Calculated properties

tetraboron carbide [Cm], Cu<sub>i</sub> center / DFT (r2SCAN) / shortest Cu–B bond length, q = -1: 1.93 Å